Calculated properties

[r²SCAN] SnPdF₆ (space group R3̄), -0.75% biaxial strain in the (0001) plane: lowest zone-center optical phonon frequency (negative if imaginary) = -57.79 cm⁻¹
[PET-OMat-S (machine-learned potential)] Pt₄VMnMo₂ (space group Cmmm): lowest zone-center optical phonon frequency (negative if imaginary) = 74.81 cm⁻¹
[r²SCAN] Li₂AuHf (space group F4̄3m), on the lattice of HfAuZn2: lowest zone-center optical phonon frequency (negative if imaginary) = 119.5 cm⁻¹
[r²SCAN] ordered Cs₀.₅Rb₀.₅Te (space group Pmc2₁): lowest zone-center optical phonon frequency (negative if imaginary) = 25.99 cm⁻¹
[r²SCAN] ordered VW₀.₅Mo₀.₅ (space group Fm3̄m), on the lattice of Ta2WMo: lowest zone-center optical phonon frequency (negative if imaginary) = 135.6 cm⁻¹
[MACE-MPA-0 (machine-learned potential)] Zn₂Rh₄HfMg (space group P4/mmm): lowest zone-center optical phonon frequency (negative if imaginary) = 92.52 cm⁻¹
[GGA-PBEsol] TiNH (space group F4̄3m), +1.5% shear strain between [001] and [110]: lowest zone-center optical phonon frequency (negative if imaginary) = 153.5 cm⁻¹
[GGA-PBEsol] W₅Ta₂ (space group R3̄m): lowest zone-center optical phonon frequency (negative if imaginary) = 133.8 cm⁻¹, ab-plane electron-phonon resistivity at room temperature = 4.200 μΩ·cm, phonon-limited resistivity along the c axis at room temperature = 4.753 μΩ·cm, electron-phonon mass enhancement parameter λ = 0.174, 300 K electron mean free path = 24.20 nm
[r²SCAN] Sn₂HfO₆ (space group P3̄1m), on the lattice of HfPt2O6: lowest zone-center optical phonon frequency (negative if imaginary) = 91.59 cm⁻¹, mean electronic dielectric constant ε_∞ = 4.129, static refractive index n(0) averaged over directions = 2.032, birefringence n_∥ − n_⊥ relative to the optic axis = -0.082
[HSE] YCdRbF₆ (space group P312): lowest zone-center optical phonon frequency (negative if imaginary) = 69.04 cm⁻¹
[GGA-PBEsol] ordered Cd₀.₂₅Hg₀.₇₅Te (space group P4̄m2), on the lattice of MgHg3Te4: lowest zone-center optical phonon frequency (negative if imaginary) = 19.12 cm⁻¹
[GGA-PBEsol] indium(I) iodide (space group Cmcm): lowest zone-center optical phonon frequency (negative if imaginary) = 23.55 cm⁻¹
[HISS] GaMoNbSc (space group P4mm), +0.5% biaxial strain in the (110) plane: lowest zone-center optical phonon frequency (negative if imaginary) = 85.09 cm⁻¹
[r²SCAN] AgCdBi (space group C2/m): lowest zone-center optical phonon frequency (negative if imaginary) = 29.50 cm⁻¹
[HSE] Nb₄TiTaSi₄ (space group P4/m): lowest zone-center optical phonon frequency (negative if imaginary) = 102.6 cm⁻¹
[BEEF-vdW] ordered In₀.₈Ga₀.₂P₀.₂As₀.₈ (space group Imm2), -2.4% uniaxial strain along [010], other dimensions held: lowest zone-center optical phonon frequency (negative if imaginary) = 42.26 cm⁻¹